DFT results

[DFT (r2SCAN)] VRuRh (space group P3m1), 99Ru Mössbauer spectrum: site-averaged isomer shift δ_IS (rel. to Ru metal) = -0.02 mm/s
[DFT (r2SCAN)] LiTa2Ru3 (space group P4/mmm), 99Ru Mössbauer spectrum: site-averaged isomer shift δ_IS (rel. to Ru metal) = -0.05 mm/s
[DFT (r2SCAN)] Ru2IrO6 (space group P321), 99Ru Mössbauer spectrum: site-averaged isomer shift δ_IS (rel. to Ru metal) = -0.30 mm/s
[DFT (r2SCAN)] Hf2Ru5AlB2 (space group P4/mbm), 99Ru Mössbauer spectrum: site-averaged isomer shift δ_IS (rel. to Ru metal) = -0.22 mm/s
[DFT (r2SCAN)] NbRuGa (space group P-62m), 99Ru Mössbauer spectrum: site-averaged isomer shift δ_IS (rel. to Ru metal) = -0.12 mm/s
[DFT (r2SCAN)] ScHf2Ru3 (space group P-3m1), 99Ru Mössbauer spectrum: site-averaged isomer shift δ_IS (rel. to Ru metal) = -0.10 mm/s
[DFT (r2SCAN)] Sc4MnRu5 (space group P4/mmm), 99Ru Mössbauer spectrum: site-averaged isomer shift δ_IS (rel. to Ru metal) = -0.12 mm/s
[DFT (r2SCAN)] Ru5PdGa6 (space group Immm), 99Ru Mössbauer spectrum: site-averaged isomer shift δ_IS (rel. to Ru metal) = -0.63 mm/s
[DFT (r2SCAN)] Sc2Ru3Si4 (space group C2/c), 99Ru Mössbauer spectrum: site-averaged isomer shift δ_IS (rel. to Ru metal) = -0.33 mm/s
[DFT (r2SCAN)] CrRu3Ga2 (space group P4/mmm), 99Ru Mössbauer spectrum: site-averaged isomer shift δ_IS (rel. to Ru metal) = -0.37 mm/s
[DFT (r2SCAN)] V2Ru3Pd3 (space group Pmmm), 99Ru Mössbauer spectrum: site-averaged isomer shift δ_IS (rel. to Ru metal) = -0.06 mm/s
[DFT (r2SCAN)] ZrRu6Ga5 (space group Cmmm), 99Ru Mössbauer spectrum: site-averaged isomer shift δ_IS (rel. to Ru metal) = -0.53 mm/s
[DFT (r2SCAN)] V5Ru6Ge (space group P2/m), 99Ru Mössbauer spectrum: site-averaged isomer shift δ_IS (rel. to Ru metal) = -0.07 mm/s
[DFT (r2SCAN)] Hf6CoRu5 (space group Immm), 99Ru Mössbauer spectrum: site-averaged isomer shift δ_IS (rel. to Ru metal) = -0.04 mm/s
[DFT (r2SCAN)] CoRu3Ga4 (space group P4/mmm), 99Ru Mössbauer spectrum: site-averaged isomer shift δ_IS (rel. to Ru metal) = -0.58 mm/s
[DFT (r2SCAN)] ScRu6Ga5 (space group Immm), 99Ru Mössbauer spectrum: site-averaged isomer shift δ_IS (rel. to Ru metal) = -0.53 mm/s
[DFT (r2SCAN)] Y2Ru5SiB2 (space group P4/mbm), 99Ru Mössbauer spectrum: site-averaged isomer shift δ_IS (rel. to Ru metal) = -0.29 mm/s
[DFT (r2SCAN)] Nb6FeRu5 (space group C2/m), 99Ru Mössbauer spectrum: site-averaged isomer shift δ_IS (rel. to Ru metal) = 0.05 mm/s
[DFT (r2SCAN)] VRu3Si2 (space group P4/mmm), 99Ru Mössbauer spectrum: site-averaged isomer shift δ_IS (rel. to Ru metal) = -0.29 mm/s
[DFT (r2SCAN)] Ru3Al2Si3 (space group P-1), 99Ru Mössbauer spectrum: site-averaged isomer shift δ_IS (rel. to Ru metal) = -0.35 mm/s
[DFT (r2SCAN)] Zr3Ru5Si2 (space group P4/mbm), 99Ru Mössbauer spectrum: site-averaged isomer shift δ_IS (rel. to Ru metal) = -0.25 mm/s
[DFT (r2SCAN)] Ca2Ru3RhSi4 (space group P-4m2), 99Ru Mössbauer spectrum: site-averaged isomer shift δ_IS (rel. to Ru metal) = -0.31 mm/s
[DFT (r2SCAN)] TiRu3Al2 (space group P4/mmm), 99Ru Mössbauer spectrum: site-averaged isomer shift δ_IS (rel. to Ru metal) = -0.26 mm/s
[DFT (r2SCAN)] Sc2Ru4Al3 (space group P-3m1), 99Ru Mössbauer spectrum: site-averaged isomer shift δ_IS (rel. to Ru metal) = -0.28 mm/s
[DFT (r2SCAN)] Mg2Ru5GeSi2 (space group P4/mbm), 99Ru Mössbauer spectrum: site-averaged isomer shift δ_IS (rel. to Ru metal) = -0.48 mm/s
[DFT (r2SCAN)] Ru6SiP3 (space group P21/m), 99Ru Mössbauer spectrum: site-averaged isomer shift δ_IS (rel. to Ru metal) = -0.50 mm/s
[DFT (r2SCAN)] Sc2WRu3 (space group Cmmm), 99Ru Mössbauer spectrum: site-averaged isomer shift δ_IS (rel. to Ru metal) = -0.06 mm/s
[DFT (r2SCAN)] Hf5Ru4Al (space group P4/mmm), 99Ru Mössbauer spectrum: site-averaged isomer shift δ_IS (rel. to Ru metal) = -0.10 mm/s
[DFT (r2SCAN)] MgHf5Ru6 (space group Immm), 99Ru Mössbauer spectrum: site-averaged isomer shift δ_IS (rel. to Ru metal) = -0.14 mm/s
[DFT (r2SCAN)] Nb3Ru4Ga (space group R-3m), 99Ru Mössbauer spectrum: site-averaged isomer shift δ_IS (rel. to Ru metal) = -0.18 mm/s
[DFT (r2SCAN)] Mg2Ru5B4 (space group Pbam), 99Ru Mössbauer spectrum: site-averaged isomer shift δ_IS (rel. to Ru metal) = -0.31 mm/s
[DFT (r2SCAN)] CoRu3As8 (space group P2/m), 99Ru Mössbauer spectrum: site-averaged isomer shift δ_IS (rel. to Ru metal) = -0.41 mm/s